First-principles data

We ran GGA-PBE on a-type KCuF3 (space group I4/mcm) and found that its mass density is 3.73 g/cm³, its energy above the lowest-energy combination of other phases is -34 meV per atom and its crystal binding energy relative to isolated atoms is 3.67 eV per atom. When Li₂PdTl (space group I4/mmm, No. 139) is calculated with r²SCAN, the mass density is 8.29 g/cm³, the energy above the lowest-energy combination of other phases is 33 meV per atom and the electronic density of states at the Fermi level N(EF) is 0.29 per eV per atom. We ran r2SCAN+U on NaNiO₂ (space group P2/c, No. 13) and found that its mass density is 4.81 g/cm³ and its energy above the lowest-energy combination of other phases is 13 meV per atom. In the lab, NaNiO2 (monoclinic low-temperature form, C2/m) shows a density of 4.72 g/cm³. When HgF₂ (space group Pnma, No. 62) is calculated with r2SCAN+rVV10, the mass density is 10.40 g/cm³, the energy above the lowest-energy combination of other phases is -231 meV per atom and the crystal binding energy relative to isolated atoms is 2.50 eV per atom. In experiments on HgF2 (Fm-3m), the cohesive energy is 2.25 eV per atom (heats of formation). When Ba₃Al₂Si₃ (space group P6̄2m, No. 189) is calculated with GGA-PBE, the mass density is 3.75 g/cm³, the energy above the lowest-energy combination of other phases is 82 meV per atom, the crystal binding energy relative to isolated atoms is 3.60 eV per atom and the electronic density of states at the Fermi level N(EF) is 0.43 per eV per atom. We ran r²SCAN on LuZnIn (space group P6₃mc, No. 186) and found that its mass density is 9.18 g/cm³, its energy above the lowest-energy combination of other phases is -52 meV per atom, its crystal binding energy relative to isolated atoms is 3.23 eV per atom and its electronic density of states at the Fermi level N(EF) is 0.15 per eV per atom. We ran r²SCAN on MnRhIr (space group P4/mmm, No. 123) and found that its mass density is 14.08 g/cm³, its energy above the lowest-energy combination of other phases is 29 meV per atom, its crystal binding energy relative to isolated atoms is 5.56 eV per atom and its electronic density of states at the Fermi level N(EF) is 0.85 per eV per atom. When VMnFeSi (space group F-43m) is calculated with GGA-PBE, the mass density is 7.08 g/cm³, the energy above the lowest-energy combination of other phases is -48 meV per atom, the crystal binding energy relative to isolated atoms is 5.23 eV per atom and the electronic density of states at the Fermi level N(EF) is 0.19 per eV per atom. We ran r²SCAN on CaCuF₄ (space group I4/mcm, No. 140) and found that its mass density is 3.99 g/cm³, its energy above the lowest-energy combination of other phases is -14 meV per atom and its crystal binding energy relative to isolated atoms is 4.64 eV per atom. When CaPdCl4 (space group P-421m) is calculated with r2SCAN+rVV10, the mass density is 3.13 g/cm³ and the crystal binding energy relative to isolated atoms is 3.66 eV per atom. We ran r²SCAN on Li₂MnSnS₄ (space group Pc, No. 7) and found that its mass density is 2.96 g/cm³, its energy above the lowest-energy combination of other phases is -15 meV per atom and its crystal binding energy relative to isolated atoms is 3.77 eV per atom. In the lab, it shows a density of 2.981 g/cm³ (β, monoclinic, calculated from X-ray cell). When NaAgO₂ (space group P2₁/c, No. 14) is calculated with r²SCAN, the mass density is 5.23 g/cm³, the energy above the lowest-energy combination of other phases is 30 meV per atom and the crystal binding energy relative to isolated atoms is 3.17 eV per atom.